DFT results

crystal & space group & case & functional & remark & result \\
\hline
HfW2VN2 & P4mm & at 4 GPa & PBEsol & - & density of states within about 0.2 eV of the Fermi energy 0.407 states/eV per atom \\
K2TeBrF6 & Fm-3m & at 4 GPa & SCAN & - & density of states within about 0.2 eV of the Fermi energy 0.314 states/eV per atom \\
La2Au4CdGe & R-3m, no. 166 & (10-10) biaxial strain, ε = +2.4% & PBE & doubtful: the k-mesh, or the interpolation on it, may be too coarse & density of states within about 0.2 eV of the Fermi energy 0.470 states/eV per atom \\
V2WCN2 & Amm2, no. 38 & (001) biaxial strain, ε = +3% & PBEsol & - & density of states within about 0.2 eV of the Fermi energy 0.112 states/eV per atom; mean in-plane stress σ_∥ (positive = tensile) 23.09 GPa \\
NbWTe4 & P-6m2, no. 187 & under uniaxial strain of +1% in the [1-100] direction & PBE & - & density of states within about 0.2 eV of the Fermi energy 0.557 states/eV per atom \\
SnPb4Ge5 & I-4m2 & - & PBEsol & - & density of states within about 0.2 eV of the Fermi energy 0.166 states/eV per atom \\
FePtPdNi & Pmmm, no. 47 & - & r2SCAN & - & density of states within about 0.2 eV of the Fermi energy 0.601 states/eV per atom; ⟨v_F⟩ 4.170 10⁵ m/s; spin polarization near the Fermi level -58.69 %; largest local spin magnetic moment μ_spin 3.403 μB \\
Pb2NI & R-3m, no. 166 & - & r2SCAN+rVV10 & - & density of states within about 0.2 eV of the Fermi energy 0.102 states/eV per atom \\
B2 TiFe & - & - & PBEsol & doubtful & density of states within about 0.2 eV of the Fermi energy 0.282 states/eV per atom; ⟨v_F⟩ 4.226 10⁵ m/s \\
TiNiCoAl & P4mm, no. 99 & - & PBE & - & density of states within about 0.2 eV of the Fermi energy 0.800 states/eV per atom; ⟨v_F⟩ 2.666 10⁵ m/s; spin polarization near the Fermi level 8.28 %; largest local spin magnetic moment μ_spin 0.714 μB; Drude plasma energy ħω_p averaged over directions 3.862 eV; basal-plane Drude plasma energy ħω_p 3.954 eV \\
SbBN2 & P-6m2, no. 187 & - & r2SCAN+rVV10 & - & density of states within about 0.2 eV of the Fermi energy 0.462 states/eV per atom; ⟨v_F⟩ 5.613 10⁵ m/s \\
Pb2Si3CGe4 & R3m, no. 160 & - & LDA & - & density of states within about 0.2 eV of the Fermi energy 0.232 states/eV per atom \\
Si2CGe & R3m, no. 160 & - & PBE & - & density of states within about 0.2 eV of the Fermi energy 0.214 states/eV per atom \\
FePt2 & I4/mmm, no. 139 & lattice parameters set to FeNi2 values & PBEsol & - & density of states within about 0.2 eV of the Fermi energy 1.034 states/eV per atom; ⟨v_F⟩ 4.331 10⁵ m/s; spin polarization near the Fermi level 23.25 %; largest local spin magnetic moment μ_spin 2.027 μB \\
FeNi2 & I4/mmm, no. 139 & - & PBE & - & density of states within about 0.2 eV of the Fermi energy 0.800 states/eV per atom; ⟨v_F⟩ 3.678 10⁵ m/s; spin polarization near the Fermi level -51.46 %; largest local spin magnetic moment μ_spin 2.586 μB \\
CrHfF6 & Fm-3m, no. 225 & - & LDA & - & density of states within about 0.2 eV of the Fermi energy 0.540 states/eV per atom; spin polarization near the Fermi level 100 %; largest local spin magnetic moment μ_spin 3.675 μB \\
TaMnPb2Si2 & C2/m, no. 12 & - & SCAN & - & density of states within about 0.2 eV of the Fermi energy 0.493 states/eV per atom; spin polarization near the Fermi level -25.13 %; largest local spin magnetic moment μ_spin 3.944 μB \\
ZrTaAlC & P-3m1, no. 164 & - & r2SCAN & - & density of states within about 0.2 eV of the Fermi energy 0.321 states/eV per atom \\
zincblende GaBi & F-43m, no. 216 & under uniaxial strain of +1% in the [110] direction & PBEsol & - & density of states within about 0.2 eV of the Fermi energy 0.099 states/eV per atom; strain energy E_s 0.461 meV per atom; uniaxial tensile stress (negative in compression) 0.531 GPa \\
La2FeAlO6 & P4/mmm, no. 123 & - & r2SCAN & - & density of states within about 0.2 eV of the Fermi energy 0.098 states/eV per atom; spin polarization near the Fermi level -42.96 % \\
CoI2 & P-3m1, no. 164 & at 2 GPa & rev-vdW-DF2 & - & density of states within about 0.2 eV of the Fermi energy 0.729 states/eV per atom; ⟨v_F⟩ 2.822 10⁵ m/s; spin polarization near the Fermi level 97.50 %; largest local spin magnetic moment μ_spin 0.905 μB \\
ordered PtSi0.5Ge0.5 & Pmc21, no. 26 & under uniaxial strain of +0.75% in the [100] direction & PBEsol & - & density of states within about 0.2 eV of the Fermi energy 0.232 states/eV per atom \\
LaRu2BiO6 & R32, no. 155 & - & r2SCAN & - & density of states within about 0.2 eV of the Fermi energy 0.430 states/eV per atom; spin polarization near the Fermi level -99.35 %; largest local spin magnetic moment μ_spin 0.769 μB \\
LaNiGa2 & Cmmm, no. 65 & under uniaxial strain of +2.4% in the [010] direction & PBEsol & - & density of states within about 0.2 eV of the Fermi energy 0.702 states/eV per atom \\
Ti2PbC & P63/mmc, no. 194 & (0001) biaxial strain, ε = -1.5% & PBEsol & - & density of states within about 0.2 eV of the Fermi energy 0.510 states/eV per atom; strain energy E_s 8.009 meV per atom; mean in-plane stress σ_∥ (positive = tensile) -5.123 GPa \\
ZrNbO4 & P4/mmm, no. 123 & under uniaxial strain of +1.6% in the [001] direction & PBE & - & density of states within about 0.2 eV of the Fermi energy 0.767 states/eV per atom; strain energy E_s 3.525 meV per atom; uniaxial tensile stress (negative in compression) 6.788 GPa \\
CaZn5 & P6/mmm & - & PBEsol & - & density of states within about 0.2 eV of the Fermi energy 0.334 states/eV per atom; Drude plasma energy ħω_p averaged over directions 6.194 eV; basal-plane Drude plasma energy ħω_p 5.924 eV; bare c-axis plasma frequency ω_p,c 6.700 eV; ρ_0λ averaged over transport directions 11.87 10⁻¹⁶ Ω m²; in-plane ρλ product 12.27 10⁻¹⁶ Ω m² \\
Co2NiSi6 & I4/mmm, no. 139 & (110) biaxial strain, ε = +0.8% & PBEsol & - & density of states within about 0.2 eV of the Fermi energy 0.259 states/eV per atom \\
TiReSe4 & P-6m2 & at 1.5 GPa & LDA & - & density of states within about 0.2 eV of the Fermi energy 0.778 states/eV per atom; largest local spin magnetic moment μ_spin 0.000 μB \\
NiCu & Cmmm, no. 65 & - & PBE & doubtful & density of states within about 0.2 eV of the Fermi energy 0.913 states/eV per atom \\
PdNi3Ti2Si2 & Pmm2, no. 25 & - & PBE & - & density of states within about 0.2 eV of the Fermi energy 0.559 states/eV per atom \\
tetragonal FeSe & - & - & r2SCAN+rVV10 & doubtful & density of states within about 0.2 eV of the Fermi energy 0.663 states/eV per atom; ⟨v_F⟩ 2.712 10⁵ m/s; Poisson's ratio (Voigt–Reuss–Hill average) 0.251 \\